DFT results

lithium tetrabromopalladate(II) (Cmce), (0 1 0) surface plane
functional: r²SCAN+rVV10
IP: 5.9 eV

AlTaO4 (Pbcn), (001) surface
functional: r2SCAN meta-GGA
IP: 8.1 eV

H-type lanthanum disilicate(1 0 0)
functional: r2SCAN meta-GGA
IP: 6.9 eV

rubidium chromate(0 0 1) (Pnma), no spin
functional: r²SCAN+rVV10
IP: 5.5 eV

Cs$_{3}$IrF$_{7}$(1 0 0) (P4/mbm)
functional: r2SCAN meta-GGA
IP: 5.0 eV

HgBeSi$_{2}$N$_{4}$(1 0 0) (I$\bar{4}$)
functional: r2SCAN meta-GGA
IP: 5.5 eV

Cu$_{18}$Sc$_{17}$AlO$_{36}$(10$\bar{1}$0) (P$\bar{3}$m1)
functional: r2SCAN meta-GGA
IP: 4.9 eV

CdC$_{2}$O$_{2}$N$_{2}$H$_{6}$I$_{2}$(0 1 0) (P$\bar{1}$)
functional: r²SCAN+rVV10
IP: 5.8 eV